Compound & Case & Theory & Remark & ¹⁷O hyperfine coupling (A$_{xx}$ + A$_{yy}$ + A$_{zz}$)/3 [MHz] & ¹⁷O anisotropic hfi parameter (A∥ − a)/2 [MHz] & Quadrupolar coupling constant χ of oxygen-17 [MHz] & Local spin population from Voronoi analysis [electrons] \\
\hline
baddeleyite-type HfO$_2$ & defect pair of S at the O position and Sc at the Hf position, charge 0, spin 1/2, on the O site with 3 Hf at a mean 2.08 Å, about C1 symmetry, nucleus: O with 4 Hf at 2.15 to 2.26 Å, 2.84 Å from the atom with the most spin & DD-PBE0 on HSE06 geometries & this charge is never the stable one & -16.1 & -6.98 & -0.57 & 0.046 \\